DFT results

We ran r²SCAN on the (110) surface of CuBe2GaS4 (I-4) and found that its surface energy σ is 1.1 J m⁻².
We ran r2SCAN+rVV10 on CuPd(110) on ZrSiO4(100) (zircon structure) and found that its interfacial distance is 1.83 Å.
When SiO$_2$(110) (I-42d) with a Tb(10-10) overlayer is calculated with r2SCAN+rVV10, the shortest interfacial contact distance is 2.20 Å.
We ran r2SCAN+rVV10 on Fd-3m Bi2Ir2O7(100) on I222 Ag2BaSnSe4(001) (remark: this method failed a lab check: work of separation) and found that its ideal work of separation (W$_{sep}$) is 0.838 J m⁻².